1. initially bare 4H-SiC(11$\bar{2}$0) after adsorption of 1.9 Br per nm², reaction HBr(g) → Br(surface) + 1/2 H2(g), surface unit cell of 1.07 nm²: r2SCAN+rVV10 (remark: this method missed its lab check on metals) mean differential reaction energy over the range from zero to this coverage -1.43 eV